r2SCAN+U predicts that Bi2MgVO6 [P21/c, #14] has a site-averaged V spin moment (incl. induced contributions) of 1 Bohr magnetons. HSE predicts that LaMnN3 [P-1, #2] has a computed min. direct gap of 1.59 eV. r2SCAN+rVV10 predicts that Cs2NpO2Cl4 [C2/m, #12] has a separation of the two highest valence bands in the VBM spin channel of 0.80 eV and an energy distance to the opposite-spin VBM of 0.71 eV. r²SCAN gives YCoAl3 [Pnma, #62] a mean Bader basin volume V_Bader of Y of 16.7 Å³, a mean Bader basin volume V_Bader of Co of 29.6 Å³ and a mean Bader basin volume V_Bader of Al of 13.4 Å³. r²SCAN predicts that V2Pd8Cu [C2/m, #12] has a Drude plasma frequency of 3.26 eV, an rms Fermi velocity ⟨v_F²⟩^(1/2) of 2.80 ×10⁵ m/s, an electrical resistivity times electron MFP of 15.1 ×10⁻¹⁶ Ω m², a lowest plasma frequency ωp of 3.03 eV, an ωp,max of 3.61 eV and an electrical resistivity times electron mean free path (ρ·λ) for transport along the best axis of 13.0 ×10⁻¹⁶ Ω m². r²SCAN predicts that Nb2V3Ge [P63/mmc] has a width of the hyperbolic frequency range of 0.00 eV and an average imaginary part of the interband relative permittivity (800–2500 nm) of 50. r²SCAN predicts that CeGa2 [P6/mmm, #191] has an average net Bader charge per Ce atom of 1.43 e and an average net Bader charge per Ga atom of -0.72 e. r2SCAN+U shifted to the HSE06 gap gives CoMnSeO6 [C2/c] a static refractive index n(0) of 2.48, an electronic contribution to the dielectric constant of 6.13, an optical constant n at 589 nm of 2.92, a long-wavelength birefringence of 0.257, a birefringence Δn at 589 nm of 0.637 and an E_onset (direct absorption, α = 1/μm) of 1.84 eV. r²SCAN predicts that Hf4Ni2Al5 [P2/m, #10] has an interband ε2 at 3 eV of 17 and an interband ε2 at 5 eV of 8.9. r2SCAN+rVV10 gives Rb2Tl2Se2S [C2/m] an electron density-of-states effective mass of 0.63 m_e, an effective DOS Nc (T = 300 K) of 1.3e+19 cm^-3, a spacing of the two lowest CBs of 1.72 eV, a valence-band hole effective mass of 0.66 m_e, a mdh* of 2.3 m_e and an effective density of states for holes at T = 300 K of 8.7e+19 cm^-3. r²SCAN gives Sr3PdCu [P21/m] a Sr 4d projected DOS at the Fermi level (states/eV per Sr atom) of 0.62, a Pd 4d projected DOS at the Fermi level (states/eV per Pd atom) of 0.092 and a Cu 3d projected DOS at the Fermi level (states/eV per Cu atom) of 0.053. r2SCAN+rVV10 predicts that VO2F [Pbcm, #57] has a cell volume per atom of 14.0 Å³/atom.